First-principles data

compound  symmetry  system  method  remark  result
MnAl (manganese aluminum)  Pm-3m  point defect Ni_Mn, 1 of 16 replaced  DFT-r2SCAN  -  electronic density of states near the Fermi level (within about 0.4 eV) 0.500 states/eV per atom; spin polarisation in the vicinity of the Fermi level -35.81 %; net spin magnetization integrated over the cell 48.52 μ_B; highest spin moment of any atom 3.428 μ_B
AuNi5Te8  I-4m2  point defect Vac_Te[0] (next to 1 Au and 3 Ni), 28-atom supercell, elemental reference states  DFT-PBEsol  -  ΔEf 1.5 eV
Mg3PtPd  Cmcm  (110) surface, 8.8 Å film  DFT-r2SCAN  -  E_vac − EF 3.7 eV
TaNb6MoC4  P3m1  point defect Nb_Mo[0], 48-atom supercell  DFT-r2SCAN  -  mean radial displacement of the defect's first coordination shell (positive outward) 0.021 Å; largest displacement of a host atom 0.028 Å
YSeO3F  P21/c  point defect H_O (3-fold site), 1 of 12 replaced  r2SCAN+rVV10  -  net spin magnetization integrated over the cell 1 μ_B
K2AuBr4  P4/mmm  neutral Au vacancy, 28-atom cell, from the pure elements  DFT-r2SCAN  -  ΔEf 0.4 eV
(110) Hf2Zr3C2N3 surface  I4/mmm  4.6 Å thin film  DFT-r2SCAN  -  E_vac − EF 2.4 eV
TaWN  P31m  neutral N vacancy (site 1 of 2), 27-atom cell, from the pure elements  DFT-PBEsol  -  ΔEf 1.8 eV
Ga9NAs8  P31m  -  DFT-HSE06  -  calculated largest eigenvalue gap in the neighborhood of the Fermi level 0.380 eV; calculated gap between the highest occupied and lowest unoccupied levels 0.380 eV
(100) AuSn surface  Pnma  17.3 Å thin film  DFT (LDA)  doubtful: it includes the strain energy of another functional's geometry  specific surface energy 0.9 J/m2
CdZn7Se2Te6  Pmm2  neutral Zn vacancy (site 4 of 5), 32-atom cell, from the pure elements  DFT-HSE06  doubtful: it includes the strain energy of another functional's geometry  ΔEf 3.4 eV
Ba2SiO2S2  P21/m  -  DFT-HSE06  -  a-axis length 6.584 Å; unit-cell parameter b 6.119 Å; c 8.148 Å; ρ_calc 4.255 g/cc; mean nearest-neighbour distance 2.094 Å; lattice parameter β (conventional cell) 108.5 °
ZrMo2B4  Immm  (010) surface, 8.2 Å film  DFT-HSE06  -  calculated E_gap 0.0 eV
CoRhNi4Si6  I4/mmm  -  WC  -  R at 589 nm 52.59 %; RI at 589 nm 2.594; imaginary refractive index (589 nm) 2.995; RI at 193 nm 2.740; imaginary refractive index (193 nm) 3.490
Mg2ZrRh  P4mm  -  PET-MAD-S 1.6 (machine-learned potential)  doubtful: it relaxed to a cell whose proportions differ from the given one's by over 8%  E_f -0.4 eV/atom
MoVS2Se2  Pm  point defect Va_Se[0] (site 1 of 4), 24-atom supercell, elemental reference states  rVV10  -  ΔEf 1.6 eV
Sc2IrO6  P42/mnm  point defect F_i[0], 36-atom supercell  HSEsol  doubtful: the run may have ended in a false, metastable or unconverged electronic or spin state  electronic density of states near the Fermi level (within about 0.4 eV) 0.237 states/eV per atom
(110) Fe4Pt5Ni surface  P4/mmm  7.6 Å thin film  EAM (force field)  -  specific surface energy 2.6 J/m2
ordered Hf0.5Ti0.5CuGe2  P4mm  -  HISS  -  electronic density of states near the Fermi level (within about 0.4 eV) 0.321 states/eV per atom
RbLaS2  R-3m  (11-20) surface, 6.4 Å film  DFT (LDA)  doubtful: it includes the strain energy of another functional's geometry  specific surface energy 0.8 J/m2
Ti3NbCo8  Cm  point defect Ag_Ti (next to 12 Co and 4 Ti), 1 of 9 replaced  r2SCAN+SOC  doubtful: it includes the strain energy of another functional's geometry  substitution energy E_sub 1.7 eV
Sc6Sb2As3Te  C2/m  point defect Sc_Sb[0], 36-atom supercell  DFT-r2SCAN  -  electronic density of states near the Fermi level (within about 0.4 eV) 0.449 states/eV per atom
Y3InN2  P63/mmc  point defect Ti_Y (3-fold site), 1 of 18 replaced  DFT-r2SCAN  -  a-axis length 3.484 Å; c 21.15 Å; mean dopant–neighbour distance over the 3 closest atoms 2.102 Å; ΔV/V (per-atom volumes) -2.186 %
ScTe2  C2/m  point defect In_Sc, 1 of 10 replaced  DFT-r2SCAN  doubtful: the cells may differ in a second way, such as a distortion that only some of them made, so their differences needn't come from the stated change  electronic density of states near the Fermi level (within about 0.4 eV) 0.169 states/eV per atom